Calculated properties

r2SCAN+rVV10 gives HfI₄ on amorphous SiO₂ (4.1 F per nm²) (undissociated, 0.69 molecules/nm²) (remark: one small patch, and a learned potential made the glass; the surface is metastable, as it has a lower form) a smallest interatomic distance between non-bonded adsorbate Hf and surface F atoms of 3.62 Å and a largest Hf-I bond length change upon adsorption of 0.010 Å.